Calculated properties

atomic Cl on Si-terminated CoSi2(111) with 9.0 Cl per nm² preadsorbed, in-plane cell area 1.12 nm² | rev-vdW-DF2 (remark: the surface itself rearranges; the layer rearranges into a higher form than its reference, and a lower one may exist; may include a further rebuilding of the surface) | nearest surface Si distance from adsorbate Cl: 2.07 Å
SiHCl2 adsorbed on the mixed cobalt/silicon-terminated (100) face of CoSi already covered with 4.3 PF3 species per square nanometer, in-plane cell area 1.17 nm² | rev-vdW-DF2 | nearest surface Si distance from adsorbate Cl: 2.52 Å | nearest surface Co distance from adsorbate Si: 2.20 Å | r_max(Cl–Si), adsorbate-internal bonds: 2.21 Å | internal Si-H bond length of the adsorbate: 1.49 Å